First-principles data

the reaction N2* → 2 N* on Ru(10-11) by RPBE//rev-vdW-DF2 → ETS − EIS, with the adsorbed reactant as initial state 0.86 eV, ETS relative to the gas-phase reactant 0.78 eV
elementary step CH3C(CH)N* + * → CH3C(C)N* + H* on Mo(321) by optB88-vdW//rev-vdW-DF2 (remark: the same calculation in rev-vdW-DF2 missed its lab check) → ETS − EIS, with the adsorbed reactant as initial state 0.90 eV
the reaction SiClOC(CH3)(CHC(CH3)(O))* → SiOC(CH3)(CHC(CH3)(O))* + Cl* on Si-terminated MnP-type RhSi(011) (axes b < a < c) by RPBE//rev-vdW-DF2 → ETS − EIS, with the adsorbed reactant as initial state 0.37 eV
reaction Ti(CH3CH(CH3)O)4* → Ti(CH3CH(CH3)O)3* + CH3CH(CH3)O* on Si-terminated C54-TiSi2(111) precovered with 17.6 Ti per nm², A = 1.82 nm² by r2SCAN+rVV10//rev-vdW-DF2 (remark: the same calculation in rev-vdW-DF2 missed its lab check on clean surfaces' barriers; may include the slab's own magnetism; an adsorbed state may be short-lived; only an estimate, as no saddle converged) → ETS − EIS, with the adsorbed reactant as initial state 0.17 eV
CH3CHCH2* → CH3CHCH* + H* on the N-terminated ε-TaN(10-11) surface by rev-vdW-DF2 (remark: this method missed its lab check) → ETS − EIS, with the adsorbed reactant as initial state 0.78 eV, ETS relative to the gas-phase reactant -1.31 eV
F atom transfer from adsorbed SiHF3 to the Si-terminated NiSi2(111) surface, leaving SiHF2* by RPBE//rev-vdW-DF2 → ETS − EIS, with the adsorbed reactant as initial state 1.37 eV, ETS relative to the gas-phase reactant 1.45 eV
reaction IrO(EtCp)* → Ir(EtCp)* + O* on Ir(211) by RPBE//rev-vdW-DF2 → ETS − EIS, with the adsorbed reactant as initial state 0.40 eV
dissociation of MoOCl4* into MoOCl3* and Cl* on the Si-terminated (112) surface of tetragonal MoSi2 precovered with 16.9 Si/nm², A = 1.24 nm² by RPBE//rev-vdW-DF2 (remark: the surface itself rearranges; the layer rearranges into a lower form than its reference; the layer has a lower arrangement that the search missed; the saddle has no imaginary mode on a rigid slab; counts from the reactant's rearranged layer; the saddle is mainly another motion than the bond's breaking) → ETS − EIS, with the adsorbed reactant as initial state 0.15 eV